Calculated properties

crystal & method & remark & energy difference between substitutional C and the most stable state of C there [eV] & relative energy of interstitial C, referenced to the most stable C state there [eV] \\
\hline
C diffusion along the Σ3 (110) twist grain boundary in bcc Mo & PBEsol & the same calculation in r2SCAN missed its lab check & 1.92 & 0.00 \\